Simulation summary

At the RPBE ΔSCF on r2SCAN+rVV10 geometries level, a Ti atom (bonded to 4 F, and to Mo of the surface) of intact adsorbed TiF4 on bare Mo(110) (coverage 0.89 per nm²) (remark: not checked against measurements; less sure for a transition metal in a compound) shows a core-level Ti 2p3/2 binding-energy shift (relative to Ti bonded to 4 F in gaseous TiF4, after adding the adsorbate-free surface's work function) of -7.08 eV.
According to r2SCAN ΔSCF on r2SCAN+rVV10 geometries, a surface Ti atom (bonded to H and 5 N, and to Si of the adsorbate; 0.1 Å below the adsorbate-free surface's top heavy atom) beside intact adsorbed SiH3 on bare TiN(100) (coverage 0.86 per nm²) (remark: its lab check passed, but had no case like this) has a core-level Ti 2p3/2 binding-energy shift (relative to the substrate's own line) of 0.14 eV, an initial-state part of the Ti 2p3/2 shift (relative to the substrate's own line) of 0.24 eV and a final-state (screening) part of the Ti 2p3/2 shift (relative to the substrate's own line) of -0.10 eV.
At the r2SCAN ΔSCF on r2SCAN+rVV10 geometries level, a Ti atom (in C8H25N4Ti; bonded to 4 N, and to O of the surface) of reacted Ti(NMe2)4 (turned into C8H25N4Ti (with H from the slab, on O)) on OH-terminated anatase TiO$_2$(001) (4.7 terminal OH nm⁻²) (adsorption density 0.78 nm⁻²) (remark: not checked against measurements; the real surface's full reconstruction is left out; other products may be lower; less sure for a transition metal in a compound) shows a core-level Ti 2p3/2 binding-energy shift (relative to Ti bonded to 4 N in gaseous Ti(NMe2)4) of 1.22 eV, an initial-state part of the Ti 2p3/2 shift (relative to Ti bonded to 4 N in gaseous Ti(NMe2)4) of 2.27 eV and a final-state (screening) part of the Ti 2p3/2 shift (relative to Ti bonded to 4 N in gaseous Ti(NMe2)4) of -1.05 eV.
At the HSE06 ΔSCF on r2SCAN+rVV10 geometries level, a Ti atom (bonded to 4 Br, and to O of the surface) of intact adsorbed TiBr4 on Si(100)-(2×1), with one OH and one H on each dimer, and every OH on the same side of the row (coverage 0.85 per nm²) (remark: not checked against measurements; the surface is metastable, as it has a lower form; less sure, as electrons probably drifted into a level that the hole pulls down; less sure for a transition metal in a compound) shows a core-level Ti 2p3/2 binding-energy shift (relative to Ti bonded to 4 Br in gaseous TiBr4) of -2.57 eV.